Simulation summary

HSE06-D3(BJ)//r2SCAN+rVV10 gives the reaction O-H* + WF6 → O-WF5* + HF (first ligand exchange) on GaAs(110) surface with every top-layer Ga capped by one OH and every top-layer As capped by one H (1.35 nm² surface cell) (remark: r2SCAN+rVV10 missed its lab check on barriers) an activation barrier (from the adsorbed state) of 0.99 eV, a transition-state energy (relative to the separated reactants) of -0.09 eV, a reverse barrier (from the adsorbed products) of 1.61 eV and an overall barrier (largest rise from any state to a later one, desorption included) of 0.99 eV.
r2SCAN on r2SCAN+rVV10 geometries gives a surface O atom (bonded to 2 Hf, and to Zr of the adsorbate; 0.1 Å above the adsorbate-free surface's top heavy atom) beside intact adsorbed ZrCp(NMe2)3 on bare, unpassivated (-111) surface of the monoclinic polymorph of HfO2 (0.76 nm⁻² coverage) a Bader charge of O (ground state) of -1.31 e and a Bader charge of O (with the core hole, counting its charge) of -0.80 e.
DFT-r2SCAN predicts that a Mn(i) center in Al7BN8 (Cm) (chemically ordered alloy) has a Bader charge of the Mn atom (defect charge +4) of 1.56 e, a Bader charge of the Mn atom (defect charge +3) of 1.42 e, a Bader charge of the Mn atom (defect charge +2) of 1.20 e, a Bader charge of the Mn atom (defect charge +1) of 0.95 e and a Bader charge of the Mn atom (defect charge -1) of 0.76 e.
r2SCAN ΔSCF on r2SCAN+rVV10 geometries gives a surface Mo atom (bonded to 10 Mo, and to Ni and C of the adsorbate; 0.1 Å above the adsorbate-free surface's top heavy atom) beside reacted NiCp2 (split into C10H9Ni (on Mo) and H (on Mo)) on bare Mo(110) (coverage 0.89 per nm²) (remark: its lab check passed, but had no case like this; other products may be lower) a core-level Mo 3d5/2 binding energy (from the Fermi level, calibrated to one measured line) of 227.85 eV, a core-level Mo 3d5/2 binding-energy shift (relative to the substrate's own line) of -0.05 eV, an initial-state part of the Mo 3d5/2 shift (relative to the substrate's own line) of 0.05 eV and a final-state (screening) part of the Mo 3d5/2 shift (relative to the substrate's own line) of -0.10 eV.
rev-vdW-DF2 gives an ordered monolayer of the sulfonic acid C8H18O3S (R-SO3H → RSO3* + ½ H2, R = octyl) on bare Ag(111) surface (coverage 3.47 molecules nm⁻², 1 per surface cell) (remark: this kind of calculation missed its lab check) a monolayer thickness (from the uncoated surface's top atom to the molecules', not counting H) of 9.4 Å.
DFT-r2SCAN predicts that an O atom (bonded to 2 Ga and 2 Zn; 4.00 Å from the defect) at an O vacancy (charge +2; the missing O was bonded to 1 In, 1 Ga and 1 Zn; nearest metals Zn at 2.5 Å, In at 2.8 Å, Ga at 2.9 Å, Ga at 3.2 Å and Zn at 3.3 Å) in amorphous In-Ga-Zn oxide (In:Ga:Zn = 1:2:1) (remark: not checked against measurements; a learned potential made the glass; without the cell's charged background, about 0.2 eV higher per unit of positive charge; with the core hole its sign may differ) has an initial-state O 1s binding-energy shift (relative to its element's mean in the defect-free film) of 0.22 eV and an initial-state O 1s binding-energy shift (relative to the same atom without the defect) of -0.06 eV.
DD-PBE0 on HSE06 geometries predicts that a Cr(Zr) center in baddeleyite (zirconia) (charge +1, spin 1/2, about C1 symmetry, nucleus: O with 1 Cr at 1.78 Å and 2 Zr at 2.16 to 2.21 Å, 1.78 Å from the atom with the most spin) has an isotropic ¹⁷O hyperfine coupling a of 2.61 MHz, an axial ¹⁷O hyperfine coupling b (A∥ = a + 2b) of -11.8 MHz, a quadrupole coupling eQVzz/h of ¹⁷O of -3.86 MHz and a net spin on the atom (in its Voronoi cell) of 0.020 electrons.
HSE06 + one-dimensional multiphonon theory gives an As(O) center in bixbyite indium oxide (N↑ − N↓ equivalent to 1 μB at q = +4 and 0 μB at q = +3) (remark: it has rearranged away from the named sites; one charge is never the lowest (negative U); from an extrapolated curve; such values missed their lab check badly, and real capture can be far faster) a direct multiphonon capture cross-section at 300 K (electron capture at charge +4) of 5.5e-14 cm², a direct multiphonon capture cross-section at 150 K (electron capture at charge +4) of 9.3e-14 cm², a direct multiphonon capture cross-section at 450 K (electron capture at charge +4) of 3.9e-14 cm², a direct multiphonon capture coefficient at 300 K (electron capture at charge +4) of 1.4e-06 cm³/s and an activation energy of the capture cross-section near 300 K (electron capture at charge +4) of -0.02 eV.
DFT-r2SCAN predicts that an O atom (bonded to 1 In and 2 Ga; to 2 In and 2 Ga without the defect; 1.83 Å from the defect) at an O vacancy (charge +2; the missing O was bonded to 2 In and 2 Ga; nearest metals Ga at 2.2 Å, In at 2.4 Å, In at 2.5 Å, Ga at 3.0 Å and Ga at 3.3 Å) in non-crystalline In–Ga–Zn oxide with [In]:[Ga]:[Zn] = 2:3:1 (remark: not checked against measurements; a learned potential made the glass; without the cell's charged background, about 0.2 eV higher per unit of positive charge; with the core hole its sign may differ) has an initial-state O 1s binding-energy shift (relative to its element's mean in the defect-free film) of 0.41 eV and an initial-state O 1s binding-energy shift (relative to the same atom without the defect) of 0.39 eV.
DFT-HSE06 gives a Si vacancy near the SiO2/4H-SiC(1-100) interface (in 4H-SiC, d = 5.5 Å from interface 1, site CN = 4 (C)) (remark: one site in one model; this method missed its lab check) a vertical level above valence band of 4H-SiC (charge -2 to -3) of 3.27 eV, a relaxation energy after the vertical transition (charge -2 to -3) of 0.35 eV, a vertical level above valence band of 4H-SiC (charge -3 to -2) of 2.55 eV, a relaxation energy after the vertical transition (charge -3 to -2) of 0.37 eV and a mass-weighted displacement ΔQ between the charge states (-2/-3) of 0.9 amu^½ Å.
LAK on r2SCAN geometries predicts that an O atom (bonded to 2 In and 2 Zn; 3.74 Å from the defect) at interstitial H (charge -1; as a hydroxyl; nearest metals Zn at 2.5 Å, Zn at 2.6 Å, In at 2.7 Å, In at 2.7 Å and In at 2.8 Å) in amorphous indium-zinc oxide (5:1 In:Zn) (remark: such values missed their lab check; a learned potential made the glass; it may ionize in a larger cell; metals trap two of the electrons, and in HSE06 such forms are almost never as stable as charge +1) has a quadrupole coupling C_Q of ¹⁷O of 1.26 MHz.
DFT-r2SCAN predicts that cleavage along the (101) plane of tantalum trialuminide (I4/mmm) (D0₂₂-type, symmetric Al termination, interplanar gap at the cut 0.87 Å) (remark: r2SCAN probably overstates the clean faces' magnetism) has a traction (at a rigid opening of 1.05 Å) of 24.4 GPa, a traction (at a rigid opening of 1.4 Å) of 18.0 GPa, a traction (at a rigid opening of 1.9 Å) of 10.2 GPa, a traction (at a rigid opening of 2.6 Å) of 4.74 GPa and a traction (at a rigid opening of 3.6 Å) of 1.40 GPa.
r2SCAN+rVV10 predicts that a W atom (bonded to 4 N, and to O of the surface) of intact adsorbed W(NtBu)2(NMe2)2 on amorphous Al2O3 surface with OH at an areal density of 7.2 nm⁻² (0.45 nm⁻² coverage) (remark: one small patch, and a learned potential made the glass; the surface is metastable, as it has a lower form; at best metastable, as a reacted form is lower) has a shortest bond length W-N of 1.74 Å, a longest bond length W-N of 2.22 Å, a bond length W-O (to the surface) of 2.39 Å and a height above the adsorbate-free surface's top heavy atom of 1.0 Å.
DFT-PBEsol predicts that a periodically ordered alloy containing 1 N_Si per 16 Si lattice sites in silicon (Fd-3m) (charge-neutral Si15N cell with R3m symmetry) has a mean lattice constant a (of the host's cell) of 5.332 Å, a mean cell angle α (of the host's cell) of 88.73 degrees, a mean cell angle β (of the host's cell) of 88.73 degrees and a mean cell angle γ (of the host's cell) of 88.73 degrees.
HISS predicts that a Si dangling bond (backed by two Si and one Ge, a model of the Pb1 centre) near the interface of SiO2 on biaxially strained Si0.5Ge0.5(001) (in-plane lattice constant of Si) (1.0 Å into the Si0.5Ge0.5 from interface 1, total charge 0, reaction: Si• + HCl → Si-Cl + H) (remark: one path at one site in one model; not checked against measurements) has a reaction energy (final less initial state) of 1.23 eV.
binary-encounter-Bethe (BEB) theory on Hartree-Fock orbitals with an ωB97M-V threshold predicts that gaseous MoCl4(PMe3)2 (name: tetrachlorobis(trimethylphosphine)molybdenum) (remark: not checked against measurements; its ionization threshold is unsure) has a total electron-impact ionization cross section at 8 eV of 0.00457 Å², a total electron-impact ionization cross section at 10 eV of 0.467 Å² and a total electron-impact ionization cross section at 12 eV of 1.62 Å².
DFT-r2SCAN predicts that anatase TiO2 (I41/amd) with H on 3.12% of the O sites (1.8×10²¹ cm⁻³) (periodic array of neutral dopants, at the undoped r2SCAN lattice) (remark: not checked against measurements) has a change from spin-orbit coupling in the Fermi level's depth in the band (undoped host with as many electrons in rigid bands) of 0.000 eV.
HSE06 ΔSCF on r2SCAN geometries predicts that an In atom (with a share of the trapped electrons; neighbours O at 2.15 and 2.55 Å; H at 2.34 Å; nearest metal Zn at 2.95 Å; 2.34 Å from the defect) at an O vacancy with one H 3.7 Å away (charge -1; as H on metal; the missing O was bonded to 1 In, 1 Ga and 1 Zn; the metals nearest to the vacant site are In at 2.2 Å, In at 2.6 Å, Ga at 3.3 Å, Zn at 3.6 Å and Ga at 3.8 Å) in non-crystalline In–Ga–Zn oxide with [In]:[Ga]:[Zn] = 2:1:1 (remark: not checked against measurements; a learned potential made the glass; it may ionize in a larger cell; metals trap two of the electrons, and in HSE06 such forms are almost never as stable as charge +1; includes a lasting rearrangement of the glass; without the cell's charged background, about 0.2 eV higher per unit of positive charge) has a core-level In 3d binding-energy shift (relative to its element's mean in the defect-free film) of -0.60 eV.
RPBE + harmonic transition-state theory on rescaled rev-vdW-DF2 geometries and vibrations predicts that inward diffusion of F at the Al/Co-terminated CoAl(110) surface (the most weakly bound atom of an adsorbed layer of 10.3 F atoms/nm² (7 per cell), with the others left on the surface, from its most stable site on the surface to that 2.15 to 4.3 Å deep) (remark: not checked against measurements; magnetic, but relaxed without spin; metastable, as a structure with another adatom moved lies lower; the saddle leads to a state with another adatom moved) has a log10 of the rate constant in s⁻¹ (200 °C) of -30.2, a log10 of the rate constant in s⁻¹ (300 °C) of -22.8 and a log10 of the rate constant in s⁻¹ (400 °C) of -17.5.
LAK on r2SCAN geometries predicts that a Zn atom (bonded to 4 O at 1.94 to 2.02 Å) in non-crystalline In–Ga–Zn oxide with [In]:[Ga]:[Zn] = 2:1:3 (quenched structure 5, no defects) (remark: such values missed their lab check; a learned potential made the glass) has a quadrupole coupling C_Q of ⁶⁷Zn of -19.3 MHz.
TASK on r2SCAN+rVV10 geometries gives Sb-doped 2H-MoTe2 (P63/mmc, 6.25% of Te sites substituted, 1.6×10²¹ cm⁻³) (layered bulk, neutral dopants in a periodic supercell, undoped r2SCAN+rVV10 lattice parameters, without SOC) (remark: the same calculation in HSE06 missed its lab check) a rise of the absorption edge (undoped host with as many holes in rigid bands) of 0.194 eV, an optical effective mass (undoped host with as many holes in rigid bands) of 1.26 m_e and a unscreened plasma energy (undoped host with as many holes in rigid bands) of 1.33 eV.
r2SCAN+rVV10 gives the reaction Ge-S + NH3 → Ge-NH2 + H-S of one molecule with one Ge-S bond in amorphous-phase GeS2 (attack on Ge bonded to 2 S, cleaving one 2.42 Å bond to S that bridges 2 Ge at 89°, site chosen for low product energy) (remark: this method missed its lab check on reaction energies; a learned potential made the glass; other bonds change too; includes a lasting rearrangement of the glass; the search may have missed a lower form) a free energy of reaction (each gas at 1 bar, 25 °C) of 0.39 eV, a free energy of reaction (each gas at 1 bar, 400 °C) of 1.01 eV and a free energy of reaction (each gas at 1 bar, 900 °C) of 1.79 eV.
LAK on r2SCAN geometries gives an O atom (bonded to 3 Ga; 2.41 Å from the defect) at an O vacancy holding two H (charge 0; as two H on metals; the missing O was bonded to 3 Ga; nearest metals Ga at 1.9 Å, Ga at 2.3 Å, Ga at 2.4 Å, Ga at 2.9 Å and Ga at 3.0 Å) in amorphous indium-gallium oxide (1:2 In:Ga) (remark: such values missed their lab check; a learned potential made the glass) a quadrupole coupling C_Q of ¹⁷O of 5.55 MHz.
CCSD(T)//ωB97X-D3(BJ) gives the gas-phase dissociative electron attachment e⁻ + SrCp2 → SrCp⁻ + Cp (remark: not checked against measurements) a thermochemical threshold energy at 0 K of 2.97 eV.